Within r2SCAN+rVV10, amorphous hafnium silicon zirconium tantalum oxide (Si/(Hf+Si+Zr+Ta) = 0.09, Zr/(Hf+Si+Zr+Ta) = 0.09, Ta/(Hf+Si+Zr+Ta) = 0.07) (remark: a learned potential made the glass; this method failed its lab check; its conductivities tend to be low) is found to have a κ_AF at 100 K of 0.391 W/(m·K), a κ_AF at 150 K of 0.544 W/(m·K), a κ_AF at 200 K of 0.661 W/(m·K), a κ_AF at 250 K of 0.747 W/(m·K), a κ_AF at 400 K of 0.888 W/(m·K) and a κ_AF at 500 K of 0.931 W/(m·K).
Within r2SCAN+rVV10, amorphous Si:H (49 at.% H, density 1.983 g/cm³) (remark: a learned potential made the glass; this method failed its lab check; its conductivities tend to be low) is found to have a κ_AF at 600 K of 0.619 W/(m·K).
amorphous Si:H (11 at.% H, density 2.263 g/cm³) was studied in r2SCAN+rVV10 (remark: a learned potential made the glass; this method failed its lab check; its conductivities tend to be low), where its κ_AF at 600 K equals 0.756 W/(m·K).
Within r2SCAN+rVV10, amorphous Ge–Si–Sb–S (50 at.% Ge, 7 at.% Si, 13 at.% Sb and 30 at.% S) (remark: a learned potential made the glass; this method failed its lab check; its conductivities tend to be low) is found to have a κ_AF at 100 K of 0.197 W/(m·K), a κ_AF at 150 K of 0.216 W/(m·K), a κ_AF at 200 K of 0.224 W/(m·K), a κ_AF at 250 K of 0.228 W/(m·K), a κ_AF at 400 K of 0.233 W/(m·K) and a κ_AF at 500 K of 0.234 W/(m·K).
amorphous hafnium aluminum niobium zirconium oxide (Al/(Hf+Al+Nb+Zr) = 0.19, Nb/(Hf+Al+Nb+Zr) = 0.17, Zr/(Hf+Al+Nb+Zr) = 0.11) was studied in r2SCAN+rVV10 (remark: a learned potential made the glass; this method failed its lab check; its conductivities tend to be low), where its κ_AF at 600 K equals 1.03 W/(m·K).
amorphous Ga–Ge–Te–Se (18 at.% Ga, 35 at.% Ge, 26 at.% Te and 21 at.% Se) was studied in r2SCAN+rVV10 (remark: a learned potential made the glass; this method failed its lab check; its conductivities tend to be low), where its κ_AF at 100 K equals 0.171 W/(m·K), its κ_AF at 150 K equals 0.183 W/(m·K), its κ_AF at 200 K equals 0.187 W/(m·K), its κ_AF at 250 K equals 0.190 W/(m·K), its κ_AF at 400 K equals 0.192 W/(m·K) and its κ_AF at 500 K equals 0.193 W/(m·K).
Within r2SCAN+rVV10, amorphous silicon barium aluminum phosphorus oxide (Ba/(Si+Ba+Al+P) = 0.16, Al/(Si+Ba+Al+P) = 0.1, P/(Si+Ba+Al+P) = 0.06) (remark: a learned potential made the glass; this method failed its lab check; its conductivities tend to be low) is found to have a κ_AF at 100 K of 0.372 W/(m·K), a κ_AF at 150 K of 0.506 W/(m·K), a κ_AF at 200 K of 0.601 W/(m·K), a κ_AF at 250 K of 0.670 W/(m·K), a κ_AF at 400 K of 0.796 W/(m·K) and a κ_AF at 500 K of 0.842 W/(m·K).
Within r2SCAN+rVV10, amorphous In67Al33 oxide (remark: a learned potential made the glass; this method failed its lab check; its conductivities tend to be low) is found to have a κ_AF at 100 K of 0.412 W/(m·K), a κ_AF at 150 K of 0.554 W/(m·K), a κ_AF at 200 K of 0.655 W/(m·K), a κ_AF at 250 K of 0.726 W/(m·K), a κ_AF at 400 K of 0.839 W/(m·K) and a κ_AF at 500 K of 0.874 W/(m·K).